First-principles data

PdNb2Se6 (C2/m), +1.5% biaxial strain in the (100) plane / rev-vdW-DF2 / average DOS within approximately ±0.2 eV of the Fermi level: 0.557 states/eV per atom / strain energy per atom: 1.878 meV/atom / average of the two in-plane principal stresses (tension taken as positive): 0.969 GPa
Mn2FeAs (F-43m) / DFT-PBEsol / average DOS within approximately ±0.2 eV of the Fermi level: 0.779 states/eV per atom / avg. Fermi velocity vF: 1.674 10⁵ m/s / spin polarization around the Fermi energy: 96.82 % / largest atomic spin magnetic moment: 2.626 μB